First-principles data

the dissociation step *CHCCHCO → *CHCCH + *CO on the (100) facet of Rh was studied in r2SCAN+rVV10//rev-vdW-DF2 (remark: not checked against measurements), where its reaction energy at infinite separation of the adsorbed species equals -0.70 eV. The reaction O-H* + Ti(OEt)4 → O-Ti(OEt)3* + EtOH (first ligand exchange) on hydroxylated anatase TiO2(001), with 4.7 terminal OH per nm² (1.28 nm² cell) was studied in RPBE//r2SCAN+rVV10 (remark: not checked against measurements; other bonds change too; the path is probably at a poor site), where its energy of the separated products relative to the separated reactants equals -0.04 eV and its desorption energy of the volatile product equals -0.60 eV. the transformation of surface-bound Ta(NH2)I5 into surface-bound Ta(HI)(NH)I4 on the nitrogen-terminated (10-11) face of epsilon-TaN was studied in optB88-vdW//rev-vdW-DF2 (remark: this method puts whole depositions too far uphill), where its reaction energy at infinite separation of the adsorbed species equals 0.92 eV. Within r2SCAN+rVV10//rev-vdW-DF2, scission of surface-bound CH2CCH into surface-bound CH2 and CHC on the Hf/N termination of HfN(100) (remark: not checked against measurements) is found to have a reaction energy at infinite separation of the adsorbed species of 0.56 eV. The reaction Ge-S + HBr → Ge-Br + H-S of one molecule with one Ge-S bond in non-crystalline GeS2 (one representative site, d(Ge–S) = 2.21 Å, ∠Ge–S–Ge = 98°, attacked Ge bound to 4 S, leaving S to 2 Ge) was studied in r2SCAN on r2SCAN+rVV10 geometries (remark: the same calculation in r2SCAN+rVV10 missed its lab check on reaction energies; a learned potential made the glass; other bonds change too), where its product-state energy with the free molecule plus empty glass as the zero of energy (negative = more stable) equals 0.25 eV. The reaction O-H* + O-Al(OiPr)2* → (O)2Al(OiPr)* + iPrOH (later ligand exchange; following O-H* + Al(OiPr)3 → O-Al(OiPr)2* + iPrOH; the grafted Al is bonded to one O and one OH of the surface) on amorphous SiO2 with 4.1 OH per nm² (1.45 nm² cell) was studied in HSE06-D3(BJ)//r2SCAN+rVV10 with a CCSD(T) cluster correction (remark: not checked against measurements; one patch of a glass that a learned potential made), where its energy of the separated products relative to the initial state equals 1.68 eV, its reaction energy to the adsorbed products, before desorption equals -0.21 eV and its energy of desorption of the volatile reaction product equals 1.89 eV. the reaction Al(CH3)2ClI* → Al(CH3)2I* + Cl* on Al/Cu-terminated η2-CuAl(001) (axes b < c < a) was studied in RPBE//rev-vdW-DF2 (remark: this method puts whole depositions too far uphill), where its reaction energy at infinite separation of the adsorbed species equals -0.11 eV. the splitting of surface-bound CH3C(CH2)NC(CH2)NCH(CH2)CH2 into surface-bound CH2CH(CH2)NC(CH2)NC(CH2)CH2 and one hydrogen adatom on the nickel/silicon-terminated (010) face of NiSi (b the shortest axis, c the longest) was studied in optB88-vdW//rev-vdW-DF2 (remark: not checked against measurements), where its reaction energy at infinite separation of the adsorbed species equals -0.14 eV. the decomposition SiH3SiH2SiH2* → SiH3SiH2* + SiH2* on MoSi2(110) (tetragonal, Mo/Si-terminated) was studied in optB88-vdW//rev-vdW-DF2 (remark: not checked against measurements; a bond is so stretched that an adsorbate may be little more than its pieces; an adsorbate has partly split), where its reaction energy at infinite separation of the adsorbed species equals -0.23 eV. Within PBE0-D3(BJ) on r2SCAN+rVV10 geometries, the reaction Si-O + CH3OH → Si-OCH3 + H-O of one molecule with one Si-O bond in amorphous HfSiO4 (mean over 3 typical bonds) (remark: the same calculation in r2SCAN+rVV10 missed its lab check on reaction energies; a learned potential made the glass; the search is unsure in glasses with a metal; at some sites the attacked bond doesn't fully break) is found to have a product-state energy with the free molecule plus empty glass as the zero of energy (negative = more stable) of 0.80 eV. Within rev-vdW-DF2, the reaction cyclo[C(CHCH2)CHCHCHCH]* → cyclo[C(CHCH)CHCHCHCH]* + H* on Al/Ru-terminated RuAl(110) (remark: not checked against measurements) is found to have a reaction energy at infinite separation of the adsorbed species of -0.21 eV. Within optB88-vdW//rev-vdW-DF2, scission of surface-bound CH2NH into surface-bound CH2 and NH on the Co/Si termination of CoSi2(110) (remark: not checked against measurements) is found to have a reaction energy at infinite separation of the adsorbed species of -0.74 eV.